Computed values

When aluminum antimonide (AlSb) (F-43m, cubic) is calculated with MS2 (remark: doubtful: it includes the strain energy of another functional's geometry), the enthalpy of formation is -0.22 eV per atom. Experiment gives it a formation enthalpy of -12.034 kcal/mol (298 K). We ran MACE-MPA-0+D3(BJ) (machine-learned potential) on Zn2GaAl3O8 (R-3m) and found that its enthalpy of formation is -2.62 eV per atom. When Hf4 O12 Sn1 Zr1 (I222, orthorhombic) is calculated with SevenNet-l3i5 (machine-learned potential), the enthalpy of formation is -2.92 eV per atom. When Hg1 Ni2 Si1 (P4/mmm, tetragonal) is calculated with PBE, the enthalpy of formation is -0.19 eV per atom. When Bi1 Ni2 Sb1 Y2 (R3m, rhombohedral) is calculated with PBE, the enthalpy of formation is -0.80 eV per atom. We ran PBE on rock salt zirconium carbide and found that its enthalpy of formation is -0.93 eV per atom. As measured, it has a formation enthalpy of -197 kJ/mol (fcc metal sublattice, 298 K). When Pt2 S1 Se5 Sn1 (Cm, monoclinic) is calculated with PET-OMat-S (machine-learned potential) (remark: doubtful: it includes the strain energy of another functional's geometry), the enthalpy of formation is -0.37 eV per atom. We ran PBEsol on Al2 As1 Ga1 In1 Sb3 (Pm, monoclinic) and found that its enthalpy of formation is -0.12 eV per atom. We ran MACE-MPA-0 (machine-learned potential) on Al1 C1 In1 O1 (P3m1, trigonal) and found that its enthalpy of formation is -0.51 eV per atom. When Al1 As5 In5 P1 (Pmm2, orthorhombic) is calculated with PBEsol, the enthalpy of formation is -0.23 eV per atom. We ran SevenNet-l3i5 (machine-learned potential) on Al4 Ta1 Ti1 (Amm2, orthorhombic) and found that its enthalpy of formation is -0.39 eV per atom. When AuCuIn8 (C222) is calculated with PBE, the enthalpy of formation is -0.06 eV per atom.